DFT results

a-SiO2 with a surface OH coverage of 4.1 per nm², reaction O-H* + MoO2Cl2 → O-MoO2Cl* + HCl at a full inhibitor layer of 1,3-dimethylimidazol-2-ylidene (bound by IMe + H* → C5H9N2*; 0.7 per nm²), 1.45 nm² cell, gas at 10 Pa
functional: transition-state theory on optB88-vdW//r²SCAN+rVV10
remark: not checked against measurements; includes a rearrangement of the surface; one patch of a glass that a learned potential made; the slab has a lower form; with estimated vibrations
log10 k_des (k_des in s⁻¹) for the gaseous product at 400 °C: 13.0